DFT results

We ran LAK on r2SCAN geometries on an O atom (neighbours Ga at 1.82 Å (which has 3 O), Zn at 1.86 Å (3 O), In at 2.26 Å (5 O); 2.61 Å from the defect) at an O vacancy (charge +1; the missing O was bonded to 2 Ga and 2 Zn; nearest metals Ga at 1.7 Å, Ga at 1.9 Å, Zn at 2.5 Å, Zn at 3.3 Å and Zn at 3.7 Å) in amorphous InGaZnO4 with a low mass density of 5.24 g cm⁻³ (remark: not checked against measurements; a learned potential made the glass; this form is never the stable one in HSE06) and found that its ¹⁷O Fermi contact term is -36.7 MHz, its principal ¹⁷O HFCC (smallest in magnitude) is -25.4 MHz, its intermediate-magnitude principal value of the ¹⁷O hyperfine tensor is -25.7 MHz and its largest-magnitude ¹⁷O A-tensor principal component is -58.9 MHz.